Calculated properties

cubic SiC (space group F-43m), Ta_Si substitutional defect at a 30° Shockley partial with Si core, Burgers vector 1/6⟨112⟩, line along ⟨110⟩, glide plane (111), core structure: glide set, with its core atoms paired along the line, one defect per 12.3 Å of line by r2SCAN (remark: this method missed its lab check in Si) → defect–dislocation binding energy at EF = EV + 0.49 eV, positive for attraction 0.71 eV, defect–dislocation binding energy at EF = EV + 1.72 eV, positive for attraction 0.71 eV
cubic Si (space group Fd-3m), cobalt impurity on a silicon site at a pure-edge Lomer dislocation, Burgers vector 1/2⟨110⟩, line along ⟨110⟩, glide plane (001), core structure: 5/7 ring, one defect per 15.4 Å of line by r2SCAN (remark: this method missed its lab check; may be much too strong, as the cell's other dislocations add to the shear; the crystal between the cell's cores is strongly sheared) → defect–dislocation binding energy at EF = EV + 0.54 eV, positive for attraction 0.98 eV
cubic GaAs (space group F-43m), Cr on Ga's site at the As core of the perfect 60° dislocation, Burgers vector 1/2⟨110⟩, line along ⟨110⟩, glide plane (111), core structure: glide set, with a 5/7 ring and a single period, one defect per 16.0 Å of line by HSE06 on r²SCAN geometries (remark: the same calculation in r2SCAN missed its lab check in Si) → binding energy to the dislocation (positive = attractive) for a mid-gap Fermi level, charge state 0 at the core and -1 in the bulk 0.90 eV, Eb to the dislocation (q = 0, Eb > 0 attractive) 0.97 eV, Eb to the dislocation (q = -1, Eb > 0 attractive) 0.78 eV